Calculated properties

Crystal & Symmetry & Case & Theory & Result \\
\hline
B19 MoRh & Pmma & +1.2% uniaxial strain along [100] & DFT-r2SCAN & longest center-to-vertex distance in the Mo coordination polyhedron 2.774 Å; average lateral strain -0.311 % \\
Mo2S3 & P21/m, no. 11 & +1.5% biaxial strain in the (001) plane & DFT-r2SCAN & longest center-to-vertex distance in the Mo coordination polyhedron 2.865 Å; out-of-plane strain ε⊥ for the (001) orientation -1.155 % \\